Simulation summary

Task: estimate the DFT (PBEsol) result for the band of the antisymmetric Si-O stretch of O bonded to two Si (the 2nd highest in wavenumber of 3 such; one mode per cell) on silylated amorphous SiO2 at coverages of 2.1 nm⁻² for OSi(CH3)3 and 2.1 nm⁻² for OH (1.5 nm² cell) (remark: not checked against measurements; one small patch, and a learned potential made the glass).
Answer: IR intensity per cell with the field normal to the surface 190 km/mol